r2SCAN+rVV10 run on Zr3O (zirconium oxide) [R-3c, No. 167], (11-23) facet finished: workfunction = 3.78 eV
r2SCAN+rVV10 run on Hf-Rh-Cu compound HfRhCu2 [F-43m, No. 216], (210) facet finished: workfunction = 4.23 eV
r2SCAN run on NaTl-type LiZn [Fd-3m], (331) surface finished: workfunction = 3.32 eV
r2SCAN run on BaSrAuGe3 (barium strontium gold germanide) [Fmmm, No. 69], (111) facet finished: workfunction = 3.12 eV
r2SCAN run on Zr5Si3B [P6_3/mcm, No. 193], (11-22) facet finished: workfunction = 3.57 eV
r2SCAN run on NaPt2Zn4 [P42/mnm], (110) surface finished: workfunction = 4.33 eV
r2SCAN run on ScNiSn [Pnma], (201) surface, no spin finished: workfunction = 3.89 eV
r2SCAN+rVV10 run on HgMoN2 (mercury molybdenum nitride) [P6_3/mmc, No. 194], (10-16) facet finished: workfunction = 5.35 eV
r2SCAN run on Zr-Al compound Zr2Al [I4/mcm, No. 140], (332) facet finished: workfunction = 3.97 eV
r2SCAN run on YPd2Si2 [I4/mmm], (101) surface finished: workfunction = 3.44 eV
r2SCAN run on NaTl-type InLi, (110) facet finished: workfunction = 4.07 eV
r2SCAN run on L12 PtFe3, (221) facet finished: workfunction = 4.54 eV
r2SCAN run on O-phase AlNbTi2, (041) facet finished: workfunction = 3.89 eV
r2SCAN run on Ba-Pd compound Ba2Pd3 [Cmce, No. 64], (011) facet finished: workfunction = 2.20 eV
r2SCAN run on D03-ordered CoFe3, (110) facet finished: workfunction = 4.88 eV
r2SCAN run on Ni-Pt-Zn compound Ni3Pt4Zn [I4/mmm, No. 139], (112) facet finished: workfunction = 4.70 eV
r2SCAN run on Sc3ZnN (scandium zinc nitride) [R-3c, No. 167], (10-14) facet finished: workfunction = 2.53 eV
r2SCAN+rVV10 run on Ti3P-type Nb3Si [P4_2/n, No. 86], (210) facet finished: workfunction = 4.04 eV
RPBE run on Ni5B2 (nickel boride) [C2/c, No. 15], (31-1) facet, non-spin-polarized finished: workfunction = 4.54 eV
r2SCAN run on LaPdSb (lanthanum palladium antimonide) [P6_3/mmc, No. 194], (10-13) facet finished: workfunction = 2.73 eV
r2SCAN run on Mn2Pt6B (manganese platinum boride) [Fm-3m, No. 225], (111) facet finished: workfunction = 5.45 eV
r2SCAN run on Y-Ru-Al compound Y2Ru2Al [Immm, No. 71], (013) facet finished: workfunction = 3.62 eV
r2SCAN run on La-Pd-Ga compound La3Pd4Ga7 [C2/m, No. 12], (112) facet finished: workfunction = 3.65 eV
r2SCAN run on Ni3B (nickel boride) [Pnma, No. 62], (101) facet, non-spin-polarized finished: workfunction = 4.72 eV
r2SCAN run on Ni-Cu-In compound Ni2CuIn [I4/mmm, No. 139], (112) facet, non-spin-polarized finished: workfunction = 4.69 eV
r2SCAN run on Sc6SiS5 [C2/m, No. 12], (131) facet finished: workfunction = 2.98 eV
r2SCAN run on Ti4CuO2 [P-3m1], (10-12) surface finished: workfunction = 3.54 eV
r2SCAN+rVV10 run on Mg-Pd-In compound MgPdIn3 [P2_1/c, No. 14], (100) facet finished: workfunction = 4.12 eV
r2SCAN run on Ti-Zn-Al compound TiZnAl2 [P4/mmm, No. 123], (101) facet finished: workfunction = 4.10 eV
r2SCAN run on Gd-Ni-Sn compound GdNi2Sn [Fm-3m, No. 225], (110) facet finished: workfunction = 3.12 eV
r2SCAN run on Nb-V compound Nb3V [Cmcm, No. 63], (310) facet finished: workfunction = 4.00 eV
r2SCAN+rVV10 run on BaPd2Sb2 (barium palladium antimonide) [I4/mmm, No. 139], (103) facet finished: workfunction = 3.71 eV